formula; symmetry; case; method; workfunction [eV]
TaMoC2; P6_3/mmc; (10-12) slab; r2SCAN meta-GGA; 4.12
YReB4; Pbam; (110) surface; r2SCAN meta-GGA; 3.81
Ca3ZnO; Pm-3m; (211) slab; r2SCAN meta-GGA; 2.79
NiPd3Cu2In2; Fmmm; (101) slab, no spin; r2SCAN meta-GGA; 4.47